Hf1 N2 V1 (P-6m2, #187) / GGA-PBE / E_form -1.2 eV per atom
Ag1 Pd2 Sn1 (F-43m, #216) / GGA-PBE / E_form -0.3 eV per atom